- ferroelectric orthorhombic hafnium oxide, N_O–N_O complex, +1 charge state, spin-1/2, at O sites with 3 and 3 Hf neighbors at average distances of 2.10 and 2.10 Å respectively, near-C1 symmetry: PBEsol on HSE06 geometries (remark: the electron may be partly the host's own) total spin population on the Hf atoms 0.10 electrons, total spin population on the N atoms 0.80 electrons, total spin population on the O atoms 0.11 electrons